First-principles data

BN(100) (F-43m) on CrN(100) (Fm-3m) | r²SCAN+rVV10 | work of interfacial separation: 1.93 J/m^2 | d_min (film–substrate): 1.49 Å | interfacial dipole energy: 1.08 eV
F-43m BeS(110) on I4/mmm Ba2PbO4(110), fit 2 | r²SCAN+rVV10 | work of interfacial separation: 1.37 J/m^2 | d_min (film–substrate): 1.50 Å | interfacial dipole energy: 1.61 eV
HfPdSn(110) (F-43m) on Si3Ge(112) (P-4m2) [diamond structure (110)] | r²SCAN+rVV10 | work of interfacial separation: 2.54 J/m^2 | d_min (film–substrate): 2.45 Å | interfacial dipole energy: -0.541 eV
ZrSi2(010) (Cmcm) on BaNbO3(100) (Pm-3m) | r²SCAN+rVV10 | work of interfacial separation: 2.46 J/m^2 | d_min (film–substrate): 2.18 Å | Φ(film) − Φ(substrate): 0.860 eV
Pa(101) (I4/mmm) on SrCaSi(101) (Pnma), fit 3 | r²SCAN+rVV10 (remark: this method failed a lab check: work of separation) | work of interfacial separation: 1.62 J/m^2
Sb2Te(0001) (P-3m1) on YCu5(0001) (P6/mmm) | r²SCAN+rVV10 | work of interfacial separation: 1.57 J/m^2 | d_min (film–substrate): 2.61 Å | Φ(film) − Φ(substrate): -0.266 eV
Rb2PtS2(011) (Immm) on AlInN2(010) (Pmc2_1) [wurtzite (10-10)] | r²SCAN+rVV10 | work of interfacial separation: 0.672 J/m^2 | d_min (film–substrate): 2.80 Å | interfacial dipole energy: -2.07 eV
Zr(0001) (P6_3/mmc) on Zr3Al3C5(0001) (P6_3/mmc) | r²SCAN+rVV10 | work of interfacial separation: 4.21 J/m^2 | d_min (film–substrate): 2.57 Å | Φ(film) − Φ(substrate): -0.167 eV